Ta [Im-3m] was studied in PBE+SOC, where its density of states within about 0.2 eV of the Fermi energy equals 1.403 states/eV per atom and its average electron speed at the Fermi level equals 5.721 10⁵ m/s.
Hf2Ti3N5 [R-3m] (+2% uniaxial strain along [0001]) was studied in TPSS, where its density of states within about 0.2 eV of the Fermi energy equals 0.390 states/eV per atom.
Ru6Ge2Si [P-6] was studied in WC, where its density of states within about 0.2 eV of the Fermi energy equals 0.798 states/eV per atom.
Within PBE, Hf4C3N [Pm-3m] is found to have a density of states within about 0.2 eV of the Fermi energy of 0.169 states/eV per atom.
PdNiB [Pmn21] was studied in r²SCAN, where its density of states within about 0.2 eV of the Fermi energy equals 0.318 states/eV per atom.
Au4InSi [C2] was studied in PBE, where its density of states within about 0.2 eV of the Fermi energy equals 0.318 states/eV per atom.
Co5Cu [P-62m] (+2.4% [1-100] uniaxial strain) was studied in WC, where its density of states within about 0.2 eV of the Fermi energy equals 0.754 states/eV per atom, its near-EF spin polarization equals -58.40 % and its max. atomic spin moment ms equals 1.650 μ_B.
Within PBEsol, BaPd2Sb2 [P4/mmm] ((001) plane strained biaxially by -2%) is found to have a density of states within about 0.2 eV of the Fermi energy of 0.529 states/eV per atom, an E_strained − E_unstrained of 7.760 meV atom⁻¹ and a ⟨σ∥⟩ (tension positive) of -2.400 GPa.
AgCuAl2 [Pmm2] (+3% [001] uniaxial strain) was studied in r²SCAN, where its density of states within about 0.2 eV of the Fermi energy equals 0.237 states/eV per atom, its average electron speed at the Fermi level equals 8.478 10⁵ m/s, its E_strained − E_unstrained equals 4.025 meV atom⁻¹ and its uniaxial stress (tension positive) equals 2.749 GPa.
Within PBE+D3(BJ), TaReS3Te [P3m1] is found to have a density of states within about 0.2 eV of the Fermi energy of 0.947 states/eV per atom.
Within WC, FeB-type ZrSi is found to have a density of states within about 0.2 eV of the Fermi energy of 0.265 states/eV per atom.
Cr3Si-type Nb3Sb ((111) plane strained biaxially by +2%, remaining dimensions unchanged) was studied in r2SCAN+rVV10, where its density of states within about 0.2 eV of the Fermi energy equals 0.529 states/eV per atom.